Simulation summary

Within optB88-vdW, W2MoTaS8 [P3m1] (remark: doubtful: it includes the strain energy of another functional's geometry) is found to have an enthalpy of formation of -1.04 eV/atom. Within GGA-PBEsol, IrCu5 [R-3m] (at 6 GPa) is found to have a mean density of states in a window of roughly ±0.2 eV centred on E_F of 0.618 states/eV per atom. Within SevenNet-l3i5 (machine-learned potential), ordered Ba0.5Sr0.5RuO3 [P4/mmm, #123] (remark: without LO-TO splitting) is found to have an ω_max(Γ) of 532 cm^-1. Ag2In [Pmm2, #25] ((100) biaxial strain, ε_∥ = +2.4%, ε_⊥ = 0) was studied in PBE+D3, where its mean density of states in a window of roughly ±0.4 eV centred on E_F equals 0.294 states/eV per atom and its mean in-plane stress σ_∥ (positive = tensile) equals 3.355 GPa. TiNbN2 [C2/m, #12] (+1.6% [100] uniaxial strain) was studied in LDA, where its mean density of states in a window of roughly ±0.4 eV centred on E_F equals 0.424 states/eV per atom, its energy difference ΔE with respect to the unstrained lattice equals 3.090 meV per atom and its uniaxial normal stress (compression negative) equals 6.489 GPa. HfSn3O8 [Cmmm, #65] was studied in HSE06@PBE, where its calculated lowest direct bandgap equals 2.591 eV. ordered Sn0.5Ge0.5S0.5Se0.5 [Pm, #6] was studied in rev-vdW-DF2, where its enthalpy of formation equals -0.42 eV/atom. Within LAK, Si2C3 [I-4m2] is found to have a calculated lowest direct bandgap of 2.352 eV. WPtSe4 [P2/m, #10] (external pressure of 1 GPa) was studied in rVV10, where its distance from Se to its farthest first-shell neighbor equals 2.617 Å and its relative volume variation equals -2.218 %. antiperovskite Gd3AlC ((001)-plane biaxial strain: +0.5%) was studied in revPBE, where its calculated energy gap equals 0.00 eV. InCu7O4 [C2/m, #12] ((001)-plane biaxial strain: +2.25%) was studied in r²SCAN, where its energy difference ΔE with respect to the unstrained lattice equals 1.714 meV per atom and its mean in-plane stress σ_∥ (positive = tensile) equals 0.880 GPa. CdSnGe2O7 [C2, #5] ((001) biaxial strain, ε_∥ = -2.4%, ε_⊥ = 0) was studied in r²SCAN, where its mean nearest-neighbour distance equals 1.800 Å, its smallest first-neighbour distance of tin equals 2.018 Å and its distance from Sn to its farthest first-shell neighbor equals 2.067 Å.